First-principles data

With r2SCAN meta-GGA, we obtain for KMgSb (P6₃/mmc, no. 194) a mass density of 2.953 g cm⁻³, a mean nearest-neighbor separation of 3.121 Å, a lattice parameter a of 4.816 Å and a mean distance d_avg of the 3 nearest atoms from the Mg site of 2.781 Å.
Calculations on CaY2F8 (C2/m) with HSE06 hybrid DFT (remark: without LO-TO splitting) yield a highest optical phonon frequency at Γ of 521 cm^-1.
With r2SCAN meta-GGA, we obtain for ZnCdHfO₄ (Amm2, no. 38) a CBM effective mass of 0.30 m_e.
Calculations on ZrRuAl₂ (F4̄3m, no. 216) with DFT (PBEsol) yield a compression modulus of 159 GPa.
Calculations on VInO₂ (R3̄m, no. 166) with HSE06 hybrid DFT yield a net spin moment of 0.50 Bohr magnetons per atom.
Calculations on AcScTeO₆ (P312, no. 149) (uniaxial [0001] strain of +2%, laterally clamped) with MACE-MPA-0+D3(BJ) (machine-learned potential) (remark: without LO-TO splitting) yield a highest optical phonon frequency at Γ of 669 cm^-1.
With r2SCAN+D3(BJ)-ATM, we obtain for TiSn₂ (I4/mcm, no. 140) a theoretical energy gap of 0.00 eV.
Calculations on Hf₅S₃Se₅Te₂ (P3m1, no. 156) (+3% isotropic strain within the (0001) plane) with r2SCAN+D3(BJ) yield a lattice parameter a of 3.863 Å, a c-axis lattice parameter of 30.78 Å, a mass density of 6.841 g cm⁻³, a mean nearest-neighbor separation of 2.678 Å, a distance from tellurium to the closest atom in its first coordination shell of 2.883 Å and a longest Te–X distance (X = first-shell neighbor) of 2.883 Å.
Calculations on NbRh₂Al (Fm3̄m, no. 225) with HSE06 hybrid DFT (remark: without LO-TO splitting) yield a highest optical phonon frequency at Γ of 278 cm^-1.
With DFT (PBEsol), we obtain for ScGe (Cmcm, no. 63) (strained +3% in shear between [001] and [100]) (remark: without LO-TO splitting) a highest optical phonon frequency at Γ of 282 cm^-1.
Calculations on Cs₂PbBr₄ (C2/m, no. 12) (+1% isotropic strain within the (010) plane) with DFT (PBEsol) yield a min. optical phonon freq. at Γ (imag. as negative) of 36.47 cm^-1, an ε∞ (isotropic average) of 3.715 and a mean long-wavelength refractive index of 1.927.
With vdW-DF3-opt2, we obtain for Pb₂CdSnTe₄ (P4mm, no. 99) an atomic volume of 32.2 Å^3/atom.